Calculated properties

According to HSE06, Cr$_{\mathrm{Zr}}$ in monoclinic O$_{2}$Zr (charge +1, spin 1/2, about C1 symmetry, nucleus: Zr with 7 O at 2.03 to 2.30 Å, 3.13 Å from the atom with the most spin) (remark: hardly checked against measurements for such a metal; the isotropic part lacks core polarization) has an axial ⁹¹Zr hyperfine coupling b (A∥ = a + 2b) of -1.98 MHz.